First-principles data

Compound  Symmetry  Case  Method  Remark  Result
monoclinic ZrO2  P21/c  Ta on Zr's site, charge 0, spin 1/2, about C1 symmetry, nucleus: O with 1 Ta at 2.01 Å and 2 Zr at 2.10 to 2.16 Å, 2.01 Å from the atom with the most spin  hybrid DFT (HSE06)  -  ¹⁷O principal hyperfine coupling constant (smallest in magnitude) -0.82 MHz; ¹⁷O A-tensor eigenvalue of intermediate magnitude 6.07 MHz; oxygen-17 hyperfine interaction tensor eigenvalue farthest from zero 8.52 MHz; core-polarisation term of the isotropic ¹⁷O HFCC -0.18 MHz
pristine Ru(0001)  -  gain peak (mostly the C-H stretch of CH3 bonded to C; the higher in wavenumber of 2 such) in the infrared difference spectrum (after less before, reacting groups only, field normal to the surface, 20 cm-1 line width) of the step AlMe2(OiPr) → AlMe(OiPr)* + Me*, 1.0 nm² per periodic cell  r2SCAN+rVV10  not checked against measurements; the product may have lower forms  height-matched single-line IR intensity gained per simulation cell 15 km/mol
CH3OH bound to the Si-terminated (210) face of HfSi (unit cell with b < c < a)  -  -  detailed balance with unit sticking on RPBE//rev-vdW-DF2  the same calculation in rev-vdW-DF2 missed its lab check on binding energies  base-10 logarithm of the desorption rate constant in s⁻¹ at 200 °C 10.3; base-10 logarithm of the desorption rate constant in s⁻¹ at 300 °C 11.2; base-10 logarithm of the desorption rate constant in s⁻¹ at 400 °C 11.9
Si0.5Ge0.5(100) with Si–OH and Ge–H on every dimer, alternating sides along the dimer row  -  surface Ge atom (bonded to O, Ge and 2 Si; 2.8 Å below the adsorbate-free surface's top heavy atom) beside reacted F2 (split into 2 × F (on Si)), surface concentration Γ = 0.82 nm⁻²  r2SCAN ΔSCF on r2SCAN+rVV10 geometries  one random arrangement of the alloy; a 3p hole stands in for the 3d one; other products may be lower  EB(Ge 3d5/2) (adsorbate-free surface E_vac = 0, calibrated to one experimental line) 34.07 eV; Ge 3d5/2 binding energy shift relative to the substrate peak 0.76 eV; Ge 3d5/2 CLS in the initial-state approximation, relative to the substrate peak 0.51 eV; Ge 3d5/2 XPS shift due to final-state effects, measured from the substrate's own peak 0.25 eV
the reaction WCl6* → WCl5* + Cl* on Si-terminated tetragonal WSi2(112) precovered with 4.8 I per nm²  -  1.24 nm² cell  harmonic transition-state theory on rev-vdW-DF2  this method missed its lab check on clean surfaces' barriers; the layer rearranges into a higher form than its reference, and a lower one may exist; the saddle has no imaginary mode on a rigid slab; may be too fast, as any rise to the separated fragments isn't counted  log10 of the forward rate constant in s⁻¹ at 200 °C 9.5; log10 of the forward rate constant in s⁻¹ at 300 °C 10.1; log10 of the forward rate constant in s⁻¹ at 400 °C 10.5
Si3N4 on Si(001)  -  Si vacancy (charge -1; spin moment 1 μB; 9.3 Å into the Si from the interface; nearest its centre are Si at 0.9 Å, Si at 2.1 Å and Si at 2.2 Å) in a stack  PBEsol on HSE06 geometries  atoms' shifts narrowly missed their lab check; one small model of the interface  initial-state shift in the 2p binding energy of one silicon atom caused by the defect centered 0.9 Å away 0.57 eV; initial-state shift in the 2p binding energy of one silicon atom caused by the defect centered 2.1 Å away -0.20 eV; initial-state shift in the 2p binding energy of one silicon atom caused by the defect centered 2.2 Å away -0.25 eV; initial-state shift in the 2p binding energy of one silicon atom caused by the defect centered 2.3 Å away -0.28 eV; defect-induced ΔEB(Si 2p) (initial state, one atom 3.5 Å from the defect center, lower of 2 distinct values there) -0.31 eV; defect-induced Si 2p core-level binding energy shift (initial-state approximation, single atom at 3.5 Å from the defect centre, higher-valued of 2 groups there) -0.16 eV
amorphous GaZnO_x (Ga/Zn = 2/1)  -  O atom (bonded to 2 Ga and 1 Zn; 3.89 Å from the defect) at interstitial H (charge +1; as a hydroxyl; nearest metals Ga at 2.3 Å, Ga at 2.4 Å, Ga at 2.6 Å, Zn at 2.6 Å and Zn at 3.0 Å)  HSE06 on r2SCAN geometries  such values missed their lab check; a learned potential made the glass  C_Q(¹⁷O) 5.89 MHz
reaction 15 NiSi2(s) + Ni(EtCp)2(g) → 16 NiSi(s) + 14 SiC(s) + 9 H2(g)  -  -  optB88-vdW//rev-vdW-DF2  this method missed its lab check, putting depositions too far uphill  electronic energy of reaction -11.06 eV; reaction free energy at 200 °C with each gas at 1 bar -16.27 eV; reaction free energy at 300 °C with each gas at 1 bar -16.93 eV; reaction free energy at 400 °C with each gas at 1 bar -17.62 eV
amorphous HfAl2O5 network  -  reaction Hf-O + H2 → Hf-H + H-O of one molecule with one Hf-O bond, for one 2.11 Å bond chosen as representative, with 8 O around the Hf under attack and 2 Al plus 1 Hf around the leaving O, at 106° and 113° to the bond  rev-vdW-DF2 on r2SCAN+rVV10 geometries  not checked against measurements; a learned potential made the glass; other bonds change too; the search is unsure in glasses with a metal  reactant complex energy with respect to the isolated molecule and the empty glass 1.63 eV
(OH + H)/Ge(100)-(2×1) with one pair on every dimer and all pairs oriented alike along the row  -  band of the bend of OH bonded to Ge (mixed with the antisymmetric N-C stretch of CH3 bonded to N; rock of CH3 bonded to N; one mode per cell) at the reacting site after the step O-H* + Hf(NMe2)4 → O-Hf(NMe2)3* + HNMe2, 1.3 nm² per periodic cell  rev-vdW-DF2  the product may have lower forms  ν̃_harm 1067 cm-1
amorphous InGaZnO4  -  In atom (with a share of the trapped electrons; neighbours O at 2.13, 2.20, 2.24, 2.25 and 2.36 Å; nearest metal Ga at 2.97 Å; 2.1 Å from the defect) at an O vacancy with one H 2.4 Å away (charge -1; as H on metal; the missing O was bonded to 3 In and 1 Ga; the metals nearest to the vacant site are Ga at 1.4 Å, In at 1.9 Å, In at 2.1 Å, In at 2.5 Å and Ga at 3.4 Å)  HSE06 on r2SCAN geometries  such values missed their lab check, which had only other elements; a learned potential made the glass; it may ionize in a larger cell; metals trap two of the electrons, and in HSE06 such forms are almost never as stable as charge +1  ¹¹⁵In C_Q 160 MHz; quadrupolar asymmetry parameter ηQ 0.68
amorphous In2O3  -  O atom (bonded to 4 In; 3.63 Å from the defect) at an O vacancy holding one H (charge -1; as H on metal; the missing O was bonded to 4 In; nearest metals In at 1.9 Å, In at 2.2 Å, In at 2.4 Å, In at 2.4 Å and In at 3.4 Å)  DFT (r2SCAN)  such values missed their lab check; a learned potential made the glass; it may ionize in a larger cell; metals trap two of the electrons, and in HSE06 such forms are almost never as stable as charge +1; includes a lasting rearrangement of the glass; the sign means little, as η is near 1  C_Q(¹⁷O) 3.21 MHz; quadrupolar asymmetry parameter ηQ 0.98
reactant complex of the gas-phase oxidative addition Cu(hfac) + CH3OH → CuH(CH3O)(hfac)  -  singlet; hfac: hexafluoroacetylacetonate  ωB97X-D3(BJ)  -  relative entropy at 298 K and 1 bar (vs. separated reactants) -142.8 J/(mol K); sum of Hirshfeld charges on the atoms of the first reactant -0.18 e
amorphous InZnO_x (In/Zn = 2/1)  -  In atom (bonded to 5 O; 2.66 Å from the defect) at interstitial H (charge +1; as a hydroxyl; nearest metals In at 2.6 Å, Zn at 2.6 Å, In at 2.7 Å, In at 2.7 Å and In at 3.0 Å)  LAK on r2SCAN geometries  such values missed their lab check, which had only other elements; a learned potential made the glass; includes a lasting rearrangement of the glass  ¹¹⁵In C_Q 303 MHz
a free-standing (100) film of 6 cation layers cut from polar orthorhombic (Pca21) Hf0.5Zr0.5O2  -  polar axis c, Hf and Zr in alternate planes, with 1 × (O replaced by 2 Cl) on each face per 26 Å² cell  r2SCAN+rVV10  not checked against measurements  average metal–oxygen bond distance for O bonded to 4 cations at the negatively poled surface 2.20 Å; mean net atomic charge from Bader analysis for oxygen bonded to 4 cations on the face at the negative end of the polarisation -1.35 e
hexagonal SiC (4H, P6₃mc) with 3.0×10²¹ S atoms/cm³ occupying 6.25% of the C positions  -  periodic neutral impurity centers of 3m symmetry, hexagonal site with a first shell of 4 Si, pristine r2SCAN lattice vectors, non-SOC calculation  HSE06 on r2SCAN geometries  not checked against measurements; the structure may be peculiar to so small a cell; another form is close in energy, and other methods may prefer it; the conduction band edge is ill-defined  doping-induced energy shift of the fourth-lowest CBM-derived level 0.316 eV; spectral weight fraction of the fourth-lowest component of the split conduction band edge 25 %